- Gd4Ni3C5 [C2/m], (001) surface: r²SCAN adsorption energy of whole H2 in r2SCAN -0.24 eV
- tetragonal scheelite BiVO4 [I41/a], (001) surface: r²SCAN adsorption energy of whole H2 in r2SCAN -0.06 eV
- Sc₄O₅ [I4/m], (100) facet: r²SCAN adsorption energy of whole H2 in r2SCAN -0.11 eV
- PuSi₂ [P6/mmm], (101̄1) facet: r²SCAN adsorption energy of whole H2 in r2SCAN -0.18 eV
- KPtIn₃ [Pnma], (101) facet: r²SCAN adsorption energy of whole H2 in r2SCAN -0.07 eV
- CsB5O8 [Pnma], (100) surface: r²SCAN adsorption energy of whole H2 in r2SCAN -0.08 eV
- BaCu2GeS4 [P3121], (10-14) surface: r²SCAN adsorption energy of whole H2 in r2SCAN -0.09 eV